DFT results

compound & symmetry & system & theory & result \\
\hline
Zr$_8$Mg(201) surface & Cmcm, no. 63 & - & PBEsol & E$_{surf}$ 1.8 J m⁻² \\
Lu3In & P63/mmc & (10-10) surface & r2SCAN & E$_{vac}$ − E$_F$ 3.7 eV \\
WTi$_{15}$Pb$_{16}$O$_{48}$ & Fm-3m, no. 225 & - & r2SCANh & ρ 8.52 g/cc \\
Mg3TiO2(BO3)2 & P21/m & - & r2SCAN & formation energy -2.9 eV atom⁻¹ \\
Ru$_{48}$W$_{15}$Ti & Fmm2, no. 42 & - & r2SCAN & shear modulus 165 GPa; Young's modulus 424 GPa \\
Mg$_4$NaP$_3$ & R-3m, no. 166 & - & the RPA on formation and cohesion (on r2SCAN's orbitals) & RPA formation energy -0.81 eV atom⁻¹; RPA atomization energy per atom 2.87 eV atom⁻¹ \\
In$_{16}$Ti$_{47}$Sb & Cm, no. 8 & - & r2SCAN & shear modulus 37 GPa; Young's modulus 99 GPa \\
NiPt3Ga & Cmcm & - & r2SCAN & formation energy -0.4 eV atom⁻¹ \\